Q: What does r²SCAN give for neutral Au on the Zn site (Au$_{Zn}$) in ZnAuZr$_{2}$ in P4/mmm (vs. pure elements, 32 atoms/cell)?
A: The formation enthalpy is -0.33 eV.

Q: What does PBEsol give for a neutral V-on-Co antisite (next to 8 Si) in VCo3Si5 in I-4m2 (36-atom cell, from the pure elements)?
A: The formation enthalpy is 2.88 eV.